Compound & System & Functional & Remark & Result \\
\hline
bare Pt(111) & ordered monolayer of the alcohol C4H10O (R-OH → RO* + ½ H2, R = butyl), 4.28 molecules per nm², 2 per cell & BEEF-vdW on rev-vdW-DF2 geometries & not checked against measurements & reaction energy per molecule (from the uncoated surface and the gas, negative if favourable) 0.57 eV; work function of the uncoated surface 5.92 eV \\
bare WC(0001), ending in W & ordered monolayer of the amine C10H6F17N (R-NH2 → RNH2*, R = 1H,1H,2H,2H-perfluorodecyl), 2.73 molecules per square nanometre, with 1 in the computational cell & rev-vdW-DF2 & not checked against measurements & reaction energy per molecule (from the uncoated surface and the gas, negative if favourable) -1.89 eV; reaction energy per area (from the uncoated surface and the gas, negative if favourable) -5.2 eV/nm²; work function of the uncoated surface 5.11 eV \\
clean Au(111) & ordered monolayer of the phosphonic acid C7H9O3P (R-PO(OH)2 → RPO3H* + ½ H2, R = benzyl), 3.43 molecules per square nanometre, with 1 in the computational cell & r2SCAN+rVV10 on rev-vdW-DF2 geometries & not checked against measurements; without the herringbone reconstruction & reaction energy per molecule (from the uncoated surface and the gas, negative if favourable) -1.00 eV; work function of the uncoated surface 5.26 eV \\
OH-terminated α-quartz SiO$_2$(0001) with 9.7 geminal OH groups per nm² & ordered monolayer of the aminosilane C10H12F5NSi (O-H* + R-SiMe2(NMe2) → O-SiMe2R* + HNMe2, R = pentafluorophenyl), 3.25 molecules per square nanometre, with 2 in the computational cell & BEEF-vdW on rev-vdW-DF2 geometries & not checked against measurements; includes a rearrangement of the surface & reaction energy per molecule (from the uncoated surface and the gas, negative if favourable) 0.14 eV \\
bare Ta(110) & ordered monolayer of the alkyne C14H26 (R-C≡CH → RCC* + ½ H2, R = dodecyl), 4.35 molecules per nm², 1 per cell & BEEF-vdW on rev-vdW-DF2 geometries & not checked against measurements & reaction energy per molecule (from the uncoated surface and the gas, negative if favourable) -4.41 eV; work function of the uncoated surface 5.01 eV \\
clean (111) facet of Cu$_2$O & ordered monolayer of the carboxylic acid C8H8O2 (R-COOH → RCOO* + H*, R = benzyl, H* on a surface anion), 4.84 molecules per square nanometre, with 3 in the computational cell & BEEF-vdW on rev-vdW-DF2 geometries & not checked against measurements; a non-stoichiometric surface may be more stable; not every molecule is bonded to the surface; protons moved, so the layer isn't quite the equation's product; includes a rearrangement of the surface & reaction energy per molecule (from the uncoated surface and the gas, negative if favourable) -1.17 eV \\
4H-SiC(0001), with one OH on each top Si atom & ordered monolayer of the aminosilane C10H16F9NSi (O-H* + R-SiMe2(NMe2) → O-SiMe2R* + HNMe2, R = 1H,1H,2H,2H-perfluorohexyl), 2.04 molecules per nm², 1 per cell & BEEF-vdW on rev-vdW-DF2 geometries & not checked against measurements; on the hexagonally stacked one of this polytype's two terraces & reaction energy per molecule (from the uncoated surface and the gas, negative if favourable) -0.63 eV \\
clean Ir(111) & ordered monolayer of the amine C18H39N (R-NH2 → RNH2*, R = octadecyl), 3.93 molecules per square nanometre, with 1 in the computational cell & optB88-vdW on rev-vdW-DF2 geometries & not checked against measurements; a thicker slab probably binds a little more strongly & reaction energy per molecule (from the uncoated surface and the gas, negative if favourable) -3.27 eV \\